Simulation summary

LaScSi₂O₇ in C2 was studied in DFT-PBE (remark: doubtful), where its hole conductivity effective mass (directional harmonic mean) equals 2.073 mₑ.